Simulation summary

When a neutral selenium-on-bromine antisite defect (Se_Br) (site 1 of 2) in Tl2SeBr6 (space group I4/m) (supercell size: 36 atoms) is calculated with WC, the total spin moment ms of the cell is 1 μB and the largest atomic spin magnetic moment is 0.601 μB.
When Ti substituting for Sc (5-fold site) in Sc3AlO6 (space group C2/m) (1 in 12) is calculated with r2SCAN, the total spin moment ms of the cell is 1 μB and the largest atomic spin magnetic moment is 0.709 μB.
We ran WC on a neutral molybdenum-on-copper antisite defect (Mo_Cu) in Cu2MoTe4 (space group I-4) (supercell size: 35 atoms) and found that its total spin moment ms of the cell is 0.992 μB and its largest atomic spin magnetic moment is 0.568 μB.
We ran r2SCAN on Ge substituting for Ga in AgZn2GaSe4 (space group Pm) (1 in 4) and found that its total spin moment ms of the cell is 0.985 μB and its largest atomic spin magnetic moment is 0.156 μB.
When Co substituting for Cu (next to 8 Cu and 4 Pt) in Pt2AuCu5 (space group I4/mmm) (1 in 20) is calculated with r2SCAN, the total spin moment ms of the cell is 2.246 μB and the largest atomic spin magnetic moment is 2.123 μB.
We ran revTPSS on Cr substituting for Si in Bi4Si3O12 (space group I-43d) (1 in 6) and found that its total spin moment ms of the cell is 2 μB and its largest atomic spin magnetic moment is 1.718 μB.
We ran LDA on a scandium substitutional on tin (Sc_Sn) in cubic barium stannate (space group Pm-3m) (substituted fraction x = 1/8) (remark: doubtful) and found that its total spin moment ms of the cell is 0.004 μB and its largest atomic spin magnetic moment is 0.000 μB.
When a neutral vacant titanium site (Va_Ti) (13-fold site) in Ti3IrCo2 (space group P4/mmm) (supercell size: 24 atoms) is calculated with r2SCAN (remark: doubtful: a label or description may not fit the structure that was computed), the total spin moment ms of the cell is 7.184 μB.
When a neutral aluminum interstitial (Al_i) in In3AlP2As2 (space group P3m1) (supercell size: 32 atoms) is calculated with HSE06 (remark: doubtful), the total spin moment ms of the cell is 0.000 μB and the largest atomic spin magnetic moment is 0.000 μB.
When As substituting for S (site 2 of 2) in Sc3InS6 (space group R3) (16.7% As) is calculated with rev-vdW-DF2 (remark: doubtful: the moment doesn't fit the electron count, so bands are partly filled on this k-mesh), the total spin moment ms of the cell is 0.816 μB and the largest atomic spin magnetic moment is 0.252 μB.
When a neutral vacant iodine site (Va_I) (1-fold site) in MnI4 (space group P-1) (supercell size: 30 atoms) is calculated with HISS, the total spin moment ms of the cell is 19 μB and the largest atomic spin magnetic moment is 4.355 μB.
When a neutral vacant molybdenum site (Va_Mo) (next to 6 Se) in Mo2Se3Te (space group R3m) (supercell size: 24 atoms) is calculated with N12 (remark: doubtful: the moment doesn't fit the electron count, so bands are partly filled on this k-mesh), the total spin moment ms of the cell is 1.505 μB and the largest atomic spin magnetic moment is 0.207 μB.
When a fluorine substitutional on oxygen (F_O) in SrRu2O6 (space group P-31m) (substituted fraction x = 1/18) is calculated with r2SCAN, the total spin moment ms of the cell is 5 μB.
We ran r2SCAN on an indium substitutional on magnesium (In_Mg) (site 3 of 4) in Mg7NiO8 (space group P4/mmm) (substituted fraction x = 1/28) and found that its total spin moment ms of the cell is 7 μB and its largest atomic spin magnetic moment is 1.503 μB.
When Sb substituting for Se in MgCd2S2Se (space group Imm2) (1 in 5) is calculated with LDA, the total spin moment ms of the cell is 0.987 μB and the largest atomic spin magnetic moment is 0.206 μB.
We ran r2SCAN+D3(BJ) on a selenium substitutional on bromine (Se_Br) in SiS2-type beryllium bromide (25% Se-doped) and found that its total spin moment ms of the cell is 1 μB and its largest atomic spin magnetic moment is 0.502 μB.
We ran HSE06 on a neutral vacant antimony site (Va_Sb) (site 5 of 6) in InGaAl4Sb6 (space group P1) (supercell size: 24 atoms) (remark: doubtful) and found that its total spin moment ms of the cell is 0.000 μB and its largest atomic spin magnetic moment is 0.000 μB.
When a neutral vacant calcium site (Va_Ca) (site 2 of 3) in Ca5As4P4 (space group C2/m) (supercell size: 26 atoms) is calculated with LAK, the total spin moment ms of the cell is 2 μB and the largest atomic spin magnetic moment is 0.265 μB.
We ran r2SCAN on a strontium substitutional on potassium (Sr_K) (site 1 of 2) in RbK2BiI6 (space group R3) (substituted fraction x = 1/8) and found that its total spin moment ms of the cell is 1 μB and its largest atomic spin magnetic moment is 0.171 μB.
We ran r2SCAN on a neutral vacant calcium site (Va_Ca) in CaMgPO4F (space group C2/c) (supercell size: 32 atoms) and found that its total spin moment ms of the cell is 2 μB and its largest atomic spin magnetic moment is 0.301 μB.
We ran r2SCAN+D4 on a neutral vacant strontium site (Va_Sr) in Cs2SrMgBi2 (space group P-4m2) (supercell size: 24 atoms) and found that its total spin moment ms of the cell is 2 μB and its largest atomic spin magnetic moment is 0.258 μB.
We ran MGGAC on a neutral vacant arsenic site (Va_As) (site 2 of 5) in Al6As5Sb (space group Pm) (supercell size: 24 atoms) and found that its total spin moment ms of the cell is 0.931 μB and its largest atomic spin magnetic moment is 0.087 μB.
When a molybdenum substitutional on tin (Mo_Sn) in Cd2SnO4 (cadmium stannate) (space group Pbam) (substituted fraction x = 1/4) is calculated with r2SCAN+D3(BJ) (remark: doubtful: the moment doesn't fit the electron count, so bands are partly filled on this k-mesh), the total spin moment ms of the cell is 1.812 μB and the largest atomic spin magnetic moment is 1.120 μB.
We ran r2SCAN on Nb substituting for Bi in Bi2Si3O9 (space group P63/m) (1 in 4) and found that its total spin moment ms of the cell is 1.998 μB and its largest atomic spin magnetic moment is 1.448 μB.